Simulation summary

1. Pt2SnBi(11-20) surface in P-6m2, hexagonal, 6.4 Å film: hybrid DFT (HSE06) (remark: doubtful: it includes the strain energy of another functional's geometry) specific surface energy 0.9 J m-2
2. Mg2CdZn2Se5 in Imm2, (100) surface, 8.2 Å film: DFT (r2SCAN) specific surface energy 0.4 J m-2
3. Pt4In(001) surface in Imma, orthorhombic, 13.9 Å film: HISS (remark: doubtful: it includes the strain energy of another functional's geometry) specific surface energy 1.7 J m-2
4. Ag3AuS2 in Ibam, (010) surface, 12.7 Å film: PET-OMAD-S (machine-learned potential) specific surface energy 0.2 J m-2
5. Ba2AgCu(010) surface in P2_1/m, monoclinic, 6.9 Å film: hybrid DFT (HSE06) (remark: doubtful: it includes the strain energy of another functional's geometry) specific surface energy 0.4 J m-2
6. ZrNbNiP(010) surface in P2_1/m, monoclinic, 8.9 Å film: TM (remark: doubtful: it includes the strain energy of another functional's geometry) specific surface energy 2.7 J m-2
7. Ni2AuIn2(100) surface in P4/mbm, tetragonal, 6.9 Å film: vdW-DF3-opt2 (remark: doubtful: it includes the strain energy of another functional's geometry) specific surface energy 1.5 J m-2
8. TiV3(100) surface in P4/nmm, tetragonal, 8.9 Å film: HSE03 (remark: doubtful: it includes the strain energy of another functional's geometry) specific surface energy 2.3 J m-2
9. Pd8AuIn2(001) surface in C2/m, monoclinic, 18.1 Å film: DFT-PBEsol specific surface energy 1.6 J m-2
10. Zr5Se4 in I4/m, (110) surface, 14.6 Å film: BEEF-vdW (remark: doubtful: it includes the strain energy of another functional's geometry) specific surface energy 0.6 J m-2
11. In3P2As(10-10) surface in P6_3mc, hexagonal, 7.3 Å film: DFT-PBEsol specific surface energy 0.5 J m-2
12. Ta5Nb2 in I4/mmm, (001) surface, 11.5 Å film: hybrid DFT (HSE06) (remark: doubtful: it includes the strain energy of another functional's geometry) specific surface energy 2.4 J m-2
13. La4AgIn in P4/mmm, (110) surface, 11.1 Å film: hybrid DFT (HSE06) (remark: doubtful: it includes the strain energy of another functional's geometry) specific surface energy 0.7 J m-2
14. Bi2Te2Se in P21/m, (100) surface, 12.3 Å film: DFT-PBEsol specific surface energy 0.2 J m-2
15. TiNb2Ga2(100) surface in P4/mbm, tetragonal, 13.6 Å film: MACE-MPA-0 (machine-learned potential) specific surface energy 2.2 J m-2
16. zirconium germanate(010) surface in P2_1/c, monoclinic, 7.0 Å film: DFT-PBEsol specific surface energy 1.1 J m-2
17. Pd4SiP(110) surface in I4_1/amd, tetragonal, 8.0 Å film: DFT-PBEsol specific surface energy 1.2 J m-2
18. BaIr2PdGa4(11-20) surface in R-3m, rhombohedral, 6.4 Å film: SevenNet-l3i5 (machine-learned potential) specific surface energy 0.8 J m-2
19. CdZnSSe(100) surface in Pmn2_1, orthorhombic, 6.1 Å film: HISS (remark: doubtful: it includes the strain energy of another functional's geometry) specific surface energy 0.4 J m-2
20. CsPdO6I(11-20) surface in P312, trigonal, 7.7 Å film: DFT-PBEsol specific surface energy 1.0 J m-2
21. Ag2CuInS4(100) surface in I-4, tetragonal, 14.0 Å film: DFT (r2SCAN) specific surface energy 0.4 J m-2
22. FeCoNi in Pnma, (001) surface, 11.2 Å film: PET-OMat-S (machine-learned potential) specific surface energy 2.4 J m-2
23. V8Ru(101) surface in I4/mmm, tetragonal, 5.6 Å film: PET-OMat-S (machine-learned potential) specific surface energy 2.8 J m-2
24. Pd2Sn3(0001) surface in P6_3/mmc, hexagonal, 19.5 Å film: r2SCAN+SOC specific surface energy 0.9 J m-2
25. RhAl8(100) surface in I4/mmm, tetragonal, 16.8 Å film: DFT (r2SCAN) specific surface energy 1.1 J m-2
26. Hf3TiAs4(11-20) surface in P3m1, trigonal, 7.4 Å film: DFT-PBEsol specific surface energy 1.6 J m-2
27. MgGaAs in C2, (100) surface, 7.4 Å film: HSE12s (remark: doubtful: it includes the strain energy of another functional's geometry) specific surface energy 0.5 J m-2
28. Sc5SeS5(010) surface in P-1, triclinic, 10.9 Å film: hybrid DFT (HSE06) (remark: doubtful: it includes the strain energy of another functional's geometry) specific surface energy 1.5 J m-2
29. Ni3In2(10-10) surface in P6_3/mmc, hexagonal, 9.0 Å film: DFT-PBEsol specific surface energy 1.4 J m-2
30. Ti2Ta2Ru3Cu(11-20) surface in R3m, rhombohedral, 8.7 Å film: DFT-PBEsol specific surface energy 2.3 J m-2
31. Hf4NiGe4(110) surface in C2/m, monoclinic, 6.9 Å film: PET-OMat-S (machine-learned potential) specific surface energy 1.9 J m-2
32. LaFeCN(100) surface in P4/nmm, tetragonal, 7.2 Å film: hybrid DFT (HSE06) (remark: doubtful: it includes the strain energy of another functional's geometry) specific surface energy 1.7 J m-2